Calculated properties

With hybrid DFT (HSE06), we obtain for the (100) orthorhombic Ni<sub>2</sub>LaSbN surface (space group Cmcm) (slab thickness = 3.8 Å) (remark: doubtful: it includes the strain energy of another functional's geometry) a surface energy σ of 1.0 J/m².
With DFT (PBEsol), we obtain for a cobalt atom occupying a rhodium lattice site (site 1 of 3) in orthorhombic CuRh<sub>4</sub>Sr<sub>2</sub>Sb<sub>3</sub> (space group C222) (1 of 12 replaced) a DOS near E<sub>F</sub> (about ±0.4 eV) of 0.635 states/eV per atom, an electron spin polarization in an energy window around E<sub>F</sub> of 1.50 %, a net magnetic moment of the simulation cell (spin only) of 0.815 μB and a largest local spin magnetic moment μ<sub>spin</sub> of 0.667 μB.